Benchmark for ScRu2 (P63/mmc)

### Lattice constant a
| source | value | notes |
|---|---|---|
| lab | 5.195 Å | MgZn2 type (C14) |
| DFT (PBE) | 5.132 Å | calculated |
| r2SCAN meta-GGA | 5.1 Å | calculated |

### Band gap
| source | value | notes |
|---|---|---|
| lab | 0 eV | C14, a metal, no gap |
| DFT (PBEsol) | 0.00 eV | calculated |
| r2SCAN+rVV10 | 0.00 eV | calculated |
| SCAN | 0.00 eV | calculated |
| r2SCAN meta-GGA | 0.00 eV | calculated |
| AM05 | 0.00 eV | calculated |
| DFT (PBE) | 0.00 eV | calculated |

### Lattice constant c
| source | value | notes |
|---|---|---|
| lab | 8.525 Å | MgZn2 type (C14) |
| r2SCAN meta-GGA | 8.63 Å | calculated |
| DFT (PBE) | 8.628 Å | calculated |

### Superconducting temperature
| source | value | notes |
|---|---|---|
| lab | 1.67 K | C14 |
| isotropic Eliashberg theory in PBEsol | 6.8 K | calculated |
| anisotropic Eliashberg theory in PBEsol | 7.6 K | calculated |